DFT results

* Y3AlO6 (space group R-3), at 9 GPa: LDA (remark: doubtful: it includes the strain energy of another functional's geometry) H − H(R3) -56.76 meV/atom